{"formula": "MoCl5 on clean AlN(10-10)", "case": "coverage 1.08 per nm², intact", "xc": "ωB97M-V//r²SCAN+rVV10", "remark": "not checked against measurements; partly dissociated, with a bond stretched by over 18%; at best metastable, as a reacted form is lower in r2SCAN+rVV10", "adsorption energy (negative if bound) [eV]": -6.47}
{"formula": "H-terminated Si(100)-(2×1) (one H per dimer atom)", "case": "band of the N-C stretch of CH2 bonded to C and N (mixed with the C-C stretch of CH3 bonded to C; the lower in wavenumber of 2 such; one mode per cell) at the reacting site after the step Si-H* + Hf(NEtMe)4 → Si-Hf(NEtMe)3* + HNEtMe, 1.2 nm² cell", "xc": "r²SCAN+rVV10", "remark": "not checked against measurements; the product may have lower forms", "infrared intensity (per cell, field normal to the surface) [km/mol]": 0.0}
{"formula": "low quartz (silicon(IV) oxide)", "case": "Li_i–C_O center, charge 0, spin 1/2, about C1 symmetry, nucleus: Si with 3 O at 1.61 to 1.63 Å and 1 C at 1.83 Å, 1.83 Å from the atom with the most spin", "xc": "DD-PBE0 on HSE06 geometries", "remark": "the isotropic part lacks core polarization", "isotropic ²⁹Si hyperfine coupling a [MHz]": 47.2, "axial ²⁹Si hyperfine coupling b (A∥ = a + 2b) [MHz]": -1.57}
{"formula": "hydroxyl-covered monoclinic HfO2(001) with a bridging OH density of 7.6 × 10¹⁴ cm⁻²", "case": "O atom (bonded to H and O; accepting an H bond from O, donating an H bond to O) of intact adsorbed H2O2, coverage 0.95 per nm²", "xc": "r²SCAN+rVV10", "bond length O-H [Å]": 1.03, "bond length O-O [Å]": 1.47, "hydrogen-bond length from H to its acceptor (accepted from O) [Å]": 1.81, "hydrogen-bond length from H to its acceptor (donated to O) [Å]": 1.54, "height above the adsorbate-free surface's top heavy atom [Å]": 1.5}
{"formula": "Os2Al3", "sg": "I4/mmm", "case": "free-standing 1.76 nm thick (110) film, 8 atomic layers, 300 K, current along [1-10]", "xc": "PBEsol + non-self-consistent spin-orbit coupling on rescaled r²SCAN geometries", "remark": "not checked against measurements", "ballistic conductance per width (Fermi level shifted by -0.2 eV) [G₀/nm]": 10.9, "ballistic conductance per width (Fermi level shifted by -0.1 eV) [G₀/nm]": 12.0, "ballistic conductance per width (Fermi level shifted by +0.1 eV) [G₀/nm]": 9.58, "ballistic conductance per width (Fermi level shifted by +0.2 eV) [G₀/nm]": 7.08}
{"formula": "pristine p(2×2)-reconstructed Ge(100) with buckled dimers", "case": "surface Ge atom (bonded to 3 Ge, and to N of the adsorbate; 0.4 Å below the adsorbate-free surface's top heavy atom) beside intact adsorbed SiMe3(NHSiMe3), coverage 0.78 per nm²", "xc": "r²SCAN+rVV10", "shortest bond length Ge-Ge [Å]": 2.51, "longest bond length Ge-Ge [Å]": 2.59, "bond length Ge-N (to the adsorbate) [Å]": 2.22}
{"formula": "amorphous 4:1:1 indium-gallium-zinc oxide", "case": "In atom (bonded to 5 O; 3.88 Å from the defect) at an O vacancy holding one H (charge -1; as H on metal; the missing O was bonded to 3 In and 1 Zn; nearest metals In at 1.9 Å, Zn at 2.2 Å, In at 2.3 Å, In at 2.5 Å and Ga at 3.2 Å)", "xc": "r2SCAN meta-GGA", "remark": "not checked against measurements; a learned potential made the glass; it may ionize in a larger cell; metals trap two of the electrons, and in HSE06 such forms are almost never as stable as charge +1; without the cell's charged background, about 0.2 eV higher per unit of positive charge; with the core hole its sign may differ", "initial-state In 1s binding-energy shift (relative to its element's mean in the defect-free film) [eV]": -0.14, "initial-state In 1s binding-energy shift (relative to the same atom without the defect) [eV]": -0.21}
{"formula": "a shorted capacitor of polar (Pca21) Hf0.5Zr0.5O2 (111) between Ru(0001) electrodes", "case": "6 cation planes thick, ordered alloy, hcp Ru strained to fit the film, abrupt single-domain model, polarization counted from cubic fluorite, with Mg in place of all the outermost cations and 1 O removed for each outermost cation at its top interface", "xc": "r²SCAN+rVV10", "remark": "not checked against measurements", "difference between the polarities in the two interfaces' mean electron barrier (polarized up minus down) [eV]": -0.44, "energy difference between the polarities (polarized up minus down) [J/m²]": 0.00, "voltage on the top electrode that makes both polarities equally stable (to first order) [V]": 0.00}
{"formula": "silicon carbodiimide nitride (Si2CN4)", "sg": "Aea2", "case": "point defect Cr_C", "xc": "r2SCAN meta-GGA", "remark": "this charge state isn't settled", "distance from the Cr atom to its nearest neighbour, N (charge -1) [Å]": 1.65, "displacement of the Cr atom from the lattice site (charge -1) [Å]": 1.15}
{"formula": "wurtzite gallium mononitride", "sg": "P6_3mc", "case": "Li_i–Cd_Ga center, charge +1, spin 1/2, about Cs symmetry, nucleus: Ga with 4 N at 1.92 to 2.00 Å and 1 Li at 2.41 Å, 5.25 Å from the atom with the most spin, mean of 2 alike", "xc": "HSE06 hybrid DFT", "remark": "the isotropic part lacks core polarization", "isotropic ⁶⁹Ga hyperfine coupling a [MHz]": -20.7, "axial ⁶⁹Ga hyperfine coupling b (A∥ = a + 2b) [MHz]": 2.09}
{"formula": "CH3CHCCHCCHCH/CoSi2(110) with mixed Co/Si termination", "xc": "rev-vdW-DF2", "shortest bond from adsorbate C to surface Si [Å]": 1.88, "shortest bond from adsorbate C to surface Co [Å]": 2.06, "longest C-C bond length within the adsorbate [Å]": 1.51}
{"formula": "F-43m AlSb host with tellurium incorporated at 3.12% of the antimony lattice positions (5.4×10²⁰ cm⁻³)", "case": "periodic array of neutral dopants, at the undoped r2SCAN+rVV10 lattice, no spin-orbit coupling", "xc": "HSE06 on r²SCAN geometries", "remark": "not checked against measurements", "shift of the valence band edge on doping (aligned at the host's cores) [eV]": -0.054, "spectral weight kept by the valence band edge [%]": 99, "share of the valence band edge on Te [%]": 1.4, "shift of the conduction band edge on doping (aligned at the host's cores) [eV]": -0.062, "spectral weight kept by the conduction band edge [%]": 93, "share of the conduction band edge on Te [%]": 4.4}
{"formula": "amorphous 1:3:6 indium-gallium-zinc oxide", "case": "O atom (bonded to 2 In and 2 Zn; 3.15 Å from the defect) at two interstitial H from a split H2 (charge 0; as one H on metal and a hydroxyl; the metals nearest to either H are Zn at 1.7 Å, Zn at 1.8 Å, Ga at 2.3 Å, Zn at 2.5 Å and In at 2.7 Å)", "xc": "HSE06 on r²SCAN geometries", "remark": "such values missed their lab check; a learned potential made the glass", "quadrupole coupling C_Q of ¹⁷O [MHz]": 4.48}
{"formula": "alpha-aluminium oxide", "sg": "R-3c", "case": "Ga_Al–C_O center, in its lowest form at each charge", "xc": "HSE06 hybrid DFT", "remark": "the supercell may bias an open shell's anisotropy; not checked against measurements", "lowest principal value of the elastic dipole (positive if it expands the crystal) (charge 0) [eV]": 9.9, "middle principal value of the elastic dipole (positive if it expands the crystal) (charge 0) [eV]": 10.0, "highest principal value of the elastic dipole (positive if it expands the crystal) (charge 0) [eV]": 19.5}
{"formula": "Rh", "sg": "Fm-3m", "case": "randomly placed Ta atoms on Rh sites, 2.9 per 100 lattice sites", "xc": "DFT (PBEsol)", "root-mean-square displacement of the atoms from their lattice sites [Å]": 0.02, "largest principal strain against the perfect crystal at equal volume (in any cell, uncertain by up to 2 points) [%]": 0.1}
{"formula": "Ga-Zn-O in the amorphous phase (Ga:Zn at. ratio 5:1)", "case": "Ga atom (bonded to 4 O at 1.78 to 1.87 Å), defect-free, quenched sample 5", "xc": "r²SCAN with semicore states", "remark": "such values missed their lab check; a learned potential made the glass; the sign means little, as η is near 1", "quadrupole coupling C_Q of ⁷¹Ga [MHz]": -16.8}